Computed values

Within DFT-r2SCAN, a Ga atom (bonded to 4 O at 1.81 to 1.88 Å) in low-density amorphous InGaZnO₄ (5.53 g/cm³) (defect-free, quenched sample 6) (remark: such values missed their lab check; a learned potential made the glass; the sign means little, as η is near 1) is found to have a quadrupole coupling C_Q of ⁷¹Ga of 7.5 MHz and a field-gradient asymmetry η of 0.94.

Within r2SCAN+rVV10, the reaction Zr-O + HF → Zr-F + H-O of one molecule with one Zr-O bond in amorphous phase of Zr₂Al₂O₇ (at one 2.28 Å bond picked as typical, with the attacked Zr bonded to 8 O, and the leaving O to 2 Al and 2 Zr at angles of 99°, 102° and 135° to the bond, before the molecule comes) (remark: a learned potential made the glass) is found to have a Bader charge of the attacked Zr of 2.65 e and a Bader charge of the leaving O of -1.54 e.

Within PBEsol with a finer k-mesh on r2SCAN+rVV10 geometries, a wurtzite AlN(0001) film sandwiched between two Pd(110) electrodes under short-circuit boundary conditions (8 cation planes thick, fcc Pd strained to fit the film, abrupt single-domain model) (remark: the same calculation in HSE06 missed its lab check) is found to have an electron barrier (interface that the polarization points away from) of 3.28 eV, an electron barrier (interface that the polarization points toward) of 2.46 eV, a hole barrier (interface that the polarization points away from) of 0.91 eV and a hole barrier (interface that the polarization points toward) of 1.73 eV.

the gas-phase ion-pair formation e⁻ + Ni(CO)3(CNMe) → Ni(CO)2(CNMe)⁻ + CO⁺ + e⁻ (CNMe: methyl isocyanide) was studied in B2GP-PLYP-D3(BJ)//ωB97X-D3(BJ) (remark: not checked against measurements), where its thermochemical threshold energy at 0 K equals 15.16 eV.

Within PBE0-D3(BJ)/SMD//B3LYP-D4 with no outer waters, the aqueous conversion of [In(HO2)(OH)(H2O)4]⁺ (octahedral, singlet, ligand bound by 1 O, protonated at O) to [In(HO2)(OH)(H2O)3]⁺ (trigonal bipyramidal, singlet, ligand bound by 1 O, protonated at O) (balanced by liquid water; ligand, in any protonation state: peroxide) (remark: not checked against measurements) is found to have a standard Gibbs energy change at 25 °C of 11.8 kJ/mol.

GaN (wurtzite), Mg content 12.5% and Zr content 12.5% of cation sites (stress-free, one quasi-random Ga36Mg6Zr6N48 cell) was studied in DFT (LDA) (remark: not checked against measurements), where its lattice constant a equals 3.237 Å and its lattice constant c equals 5.153 Å.

Within RPBE on r2SCAN geometries, the intrinsic SF on (111) in Ru (Fm3̄m) (under 2% tensile biaxial strain in the plane) (remark: not checked against measurements) is found to have a fault energy of -653 mJ/m².

Within rev-vdW-DF2, SiH₄(a) + Br(a) → SiH₃(a) + HBr(a) on C54 TiSi₂(111) (Si-terminated) is found to have a Si-H distance in the transition state (breaking bond) of 2.28 Å, a H-Br distance in the transition state (forming bond) of 1.60 Å, a magnitude of the transition state's imaginary frequency (rigid slab) of 78 cm-1, a net Bader charge on the adsorbate in the transition state of -0.33 e and a zero-point correction to the forward barrier of -0.10 eV.

the gas-phase formation of Al(CH₃O)F₂ and HF from AlF₃ and CH₃OH by protonolysis was studied in ωB97X-D3(BJ), where its Al-O distance (new bond in the first product) equals 1.67 Å, its Al-O Mayer bond order (new bond in the first product) equals 1.24, its Hirshfeld charge on the Al in the first product equals 0.80 e, its H-F distance (new bond in the second product) equals 0.93 Å and its H-F Mayer bond order (new bond in the second product) equals 0.97.

Within r2SCAN+rVV10, H2 adsorbed on O-MoOCl₃*-bearing amorphous Al₂O₃ surface with 7.2 OH per nm², made by O-H* + MoOCl₄ → O-MoOCl₃* + HCl (1.11 nm² cell) (remark: one patch of a glass that a learned potential made; the slab has a lower form) is found to have a shortest distance from the molecule's H to the surface's Al of 2.48 Å and a net Bader charge of the adsorbed molecule of 0.00 e.

Within HSE06 on r2SCAN geometries, an extra Al atom in amorphous SiOₓ with x = 1.75 (Fermi level at mid-gap) (remark: not checked against measurements; the glass is a bond-switching model) is found to have a most stable charge state of 1 e.

The reaction [C6H6N]* + RuCp2 → C5H5* + [C6H6N]Ru(C5H5) (RuCp2 = bis(cyclopentadienyl)ruthenium) at a full inhibitor layer of aniline (bound by aniline → C6H6N* + ½ H2; 5.4 per nm²) on clean copper (111) surface (1.48 nm² cell, gas at 10 Pa) was studied in transition-state theory on rev-vdW-DF2//r2SCAN+rVV10 (remark: not checked against measurements; a higher saddle may lie on the way; a surface atom is drawn up, over an unknown barrier; an inhibitor lifts off the surface, over an unknown barrier; from a constrained structure, not a true saddle; includes a rearrangement of the surface; the products lie above the transition state; the top may be a constrained point on the way into the layer; with estimated vibrations), where its log10 of the rate constant of the reaction from the adsorbed state in s⁻¹ (250 °C) equals -19.0.

Within HSE06 (partly with r2SCAN force constants) + T-matrix and Boltzmann transport, interstitial N in C (Fd-3m) (neutral, 1 unpaired electron, 1e20 defects/cm³) (remark: the same calculation in r2SCAN missed its lab check; leaves out scattering by the defect's spin or reorientation; from a small supercell, whose images affect the defect strongly) is found to have a lattice thermal conductivity at 300 K (free paths limited by boundaries to 20 nm) of 65.3 W/(m K), a lattice thermal conductivity at 300 K (free paths limited by boundaries to 100 nm) of 185 W/(m K) and a lattice thermal conductivity at 300 K (free paths limited by boundaries to 1000 nm) of 418 W/(m K).

Within harmonic transition-state theory on r2SCAN+rVV10//rev-vdW-DF2, the reaction PtF6* + H* → PtF5* + HF* on Si-terminated PtSi(011) (axes b < a < c) (remark: the same calculation in rev-vdW-DF2 missed its lab check on barriers; the path may rise further; only an estimate, as no saddle converged; further bonds break past the saddle) is found to have a log10 of the forward rate constant in s⁻¹ (200 °C, per site at unit coverages) of 0.4, a log10 of the forward rate constant in s⁻¹ (300 °C, per site at unit coverages) of 2.6, a log10 of the forward rate constant in s⁻¹ (400 °C, per site at unit coverages) of 4.2 and a log10 of the backward rate constant in s⁻¹ (300 °C, per site at unit coverages) of 0.1.

a-SiO₂ (low density) containing one interstitial Mg atom (charge +2, Fermi level at mid-gap, mean over cells' lowest sites) was studied in HSE06 on r2SCAN geometries (remark: not checked against measurements; the glass is a bond-switching model), where its solution energy (against a free Mg atom) equals -1.76 eV.

Pd₁₅P₂ (R3̄) (r2SCAN structure) was studied in HSE06 + Boltzmann transport with a constant relaxation time (remark: the same calculation in r2SCAN missed its lab check on Hall coefficients for a constant mean free path; the mean Hall coefficient's sign depends on the scattering that is assumed), where its ordinary weak-field Hall coefficient at 295 K (negative if electron-like) (field along a) equals -6.36 ×10⁻¹⁰ m³/C, its ordinary weak-field Hall coefficient at 295 K (negative if electron-like) (field along c) equals -4.64 ×10⁻¹⁰ m³/C and its ordinary weak-field Hall coefficient at 295 K (negative if electron-like) (averaged over directions) equals -5.79 ×10⁻¹⁰ m³/C.